{"formula": "Mo3NbS8", "sg": "P-6m2", "xc": "GFN1-xTB (tight binding)", "remark": "doubtful: it relaxed to a cell whose proportions differ from the given one's by over 8%", "density of electronic states g(E) within roughly 0.4 eV on either side of the Fermi level [states/eV per atom]": 0.227}
{"formula": "ordered NbS1.5Se0.5", "sg": "P-6m2", "case": "neutral point defect Vac_S (site 1 of 3), calculated in a cell of 36 atoms", "xc": "PBE+D3(BJ)", "remark": "doubtful", "density of electronic states g(E) within roughly 0.4 eV on either side of the Fermi level [states/eV per atom]": 0.643}